Calculated properties

Compound  Symmetry  Functional  Remark  E_form [eV per atom]
FeCo4Ga5  P4/mmm  DFT (LDA)  doubtful: it includes the strain energy of another functional's geometry  -0.29
LiO2Cl  Cmcm  hybrid DFT (HSE06)  doubtful: it relaxed to a cell whose proportions differ from the given one's by over 8%  -0.71
Pd4AuNiSn4  Pm  r2SCAN+rVV10  -  -0.34
Ga2Au2Sn  P3m1  DFT (r2SCAN)  -  -0.02
Mg3Cd2ZnO6  P3m1  hybrid DFT (HSE06)  -  -1.93
CoNi3Si2  P-6m2  DFT (LDA)  doubtful: it includes the strain energy of another functional's geometry  -0.56
K2CdCl4  C2/m  DFT-PBEsol  -  -1.62
Y2Ir2Co  Immm  BLYP  doubtful: it includes the strain energy of another functional's geometry  -0.72
Sc4CP2  I4/mmm  DFT (r2SCAN)  -  -1.13
SnHg2STe2  Imm2  DFT-PBEsol  -  -0.16
MgY2O4  Cmce  SevenNet-0+D3(BJ) (machine-learned potential)  -  -3.30
In7Te  Fm-3m  MACE-MPA-0 (machine-learned potential)  -  -0.05
LiIr2AgO6  R3  DFT-PBEsol  -  -0.80
GePb3  Pmmn  MACE-MPA-0 (machine-learned potential)  -  0.28
InCu2Sb  P21/m  DFT (r2SCAN)  -  0.05
NiCuPTe2  Cmc21  MACE-MPA-0 (machine-learned potential)  -  -0.08
V2PtNi3  P4/mmm  hybrid DFT (HSE06)  -  -0.06
RuCo3Ni2  Amm2  DFT-PBEsol  -  0.08
YRh2Si2  I4/mmm  hybrid DFT (HSE06)  -  -1.34
ZrTiPd2Si2  I-4  DFT (LDA)  doubtful: it includes the strain energy of another functional's geometry  -0.29
Mo2CoAl3  R-3m  RPA@r2SCAN  -  -0.29
C8H7SbTe2  P21  rVV10  -  0.22
WMoCo  Imm2  DFT (r2SCAN)  -  0.41
Zr4HfMoN6  C2/m  vdW-DF-C09  doubtful: it includes the strain energy of another functional's geometry  -1.65
In8GaSi  P1  GAM  -  0.13
MoMnSe4  C2/m  rev-vdW-DF2  -  -0.40
SrLaAgSe3  C2/m  DFT-PBEsol  -  -1.52
Mn4Fe8NiPd  C2  MACE-MPA-0 (machine-learned potential)  -  0.07
La2FeCoO6  R-3  SCAN  doubtful: it includes the strain energy of another functional's geometry  -2.83
Zr2WTe6  C2/m  mBEEF  doubtful: it includes the strain energy of another functional's geometry  -0.52
Au3GaTe4  I-42m  WC  doubtful: it includes the strain energy of another functional's geometry  -0.07
MnFe3PtNi3  Imm2  MACE-MPA-0 (machine-learned potential)  -  -0.10